Calculated properties

Within RPA@r²SCAN, ZnTiO₃ (R32, no. 155) is found to have an E_rel (reference: R3̄ ordering, 25% unlike pairs) of 46.67 meV/atom.